* ordered In0.8Al0.2P0.6Sb0.4 (Imm2): DFT-PBEsol volume 27.7 Å³/atom
* CdHg2Zn2Se5 (I-4m2): r2SCAN+D4 volume 26.2 Å³/atom